Computed values

1. greenockite (cadmium monosulfide), C(i) defect: HSE06 nearest-neighbour distance d_NN of C (neighbour: S), charge +4 1.71 Å, nearest-neighbour distance d_NN of C (neighbour: S), charge +3 1.75 Å, nearest-neighbour distance d_NN of C (neighbour: S), charge +1 1.59 Å, nearest-neighbour distance d_NN of C (neighbour: S), charge 0 1.66 Å
2. tungstenite (tungsten(IV) sulfide) [P63/mmc, No. 194], C(W) defect: DD-RSH-CAM nearest-neighbour distance d_NN of C (neighbour: S), charge 0 1.78 Å, C off-site displacement, q = 0 1.18 Å, nearest-neighbour distance d_NN of C (neighbour: S), charge -1 1.79 Å, C off-site displacement, q = -1 1.11 Å, nearest-neighbour distance d_NN of C (neighbour: S), charge -2 1.82 Å, C off-site displacement, q = -2 0.80 Å
3. 1T-HfS2 [P-3m1], interstitial C: HSE06 nearest-neighbour distance d_NN of C (neighbour: S), charge +4 1.70 Å, nearest-neighbour distance d_NN of C (neighbour: S), charge +3 1.73 Å, nearest-neighbour distance d_NN of C (neighbour: S), charge 0 1.61 Å, nearest-neighbour distance d_NN of C (neighbour: S), charge -1 1.66 Å, nearest-neighbour distance d_NN of C (neighbour: S), charge -2 1.69 Å
4. C adsorbed on free-standing single-layer 2H-MoS2: HSE06 (remark: the same atoms are lower as another defect; such sites, shapes and spins missed their lab check) d_min(C–S) in charge state -1 1.78 Å, q_Bader(C), charge state -1 -0.60 e